Q: What does r2SCAN meta-GGA give for molybdenum at the silicon position (MoSi) (site 3 of 3) in moissanite-6H (silicon carbide) (substituted fraction x = 1/24)?
A: The net magnetic moment of the simulation cell (spin only) is 2 Bohr magnetons.

Task: estimate the HSE12s result for Y₅SnS₄ in No. 87.
Answer: computed band gap 0.0 eV

Q: What does optB88-vdW give for Nb₂Ge in No. 140?
A: The electronic DOS in a window of about ±0.4 eV centered on the Fermi energy is 0.730 states/eV per atom.

Task: estimate the r2SCAN meta-GGA result for the (001) surface of Rh2Zn in I4/mmm (21.9 Å film).
Answer: average nearest-neighbor distance ⟨dNN⟩ 2.636 Å, geometric slab thickness excluding atomic radii 19.97 Å and min. internuclear distance 2.599 Å